{"formula": "cubic Rh", "sg": "#225", "case": "(111) cleavage through a layer of substitutional Ni on Rh sites, Γ_Ni = 4.0 nm⁻² (1 per 4 primitive 2D cells), cell charge q = 0, cleaved between atomic planes spaced by 2.19 Å", "xc": "r2SCAN", "remark": "r2SCAN probably overstates the clean faces' magnetism", "max. atomic magnetic moment (rigid opening displacement δ = 0.25 Å) [μ_B]": 1.13, "max. atomic magnetic moment (rigid opening displacement δ = 0.45 Å) [μ_B]": 1.14, "max. atomic magnetic moment (rigid opening displacement δ = 0.65 Å) [μ_B]": 1.14, "max. atomic magnetic moment (rigid opening displacement δ = 0.9 Å) [μ_B]": 1.15, "max. atomic magnetic moment (rigid opening displacement δ = 1.4 Å) [μ_B]": 1.15, "max. atomic magnetic moment (rigid opening displacement δ = 2.2 Å) [μ_B]": 1.14}
{"formula": "cubic HfN", "sg": "#225", "case": "freestanding 1.17-nm-thick (111)-oriented thin film, 9-layer slab, Hf-terminated on both sides", "xc": "RPBE on rescaled r2SCAN geometries", "remark": "functionals differ widely on its moments", "largest atomic moment, m_max [μ_B]": 0.32, "lowest site magnetic moment (largest moment taken as positive) [μ_B]": -0.02, "net total of the atom-resolved magnetic moments (9-atom cell) [μ_B]": 0.64}
{"formula": "tetragonal TiAl₃", "sg": "#139", "case": "isolated [100] wire in vacuum, 1.29 nm in diameter,, D0₂₂ structure, 32 atoms per repeat, Al₂₄Ti₈", "xc": "PBEsol on rescaled r2SCAN geometries", "largest atomic moment, m_max [μ_B]": 1.05, "lowest site magnetic moment (largest moment taken as positive) [μ_B]": -0.05, "net total of the atom-resolved magnetic moments (32-atom cell) [μ_B]": 1.87}